DFT results

## Na10SrSn12 in I-43m, K-for-Na substitution (4-fold site), 1 in 20
PBEsol results
energy of substitution: -0.07 eV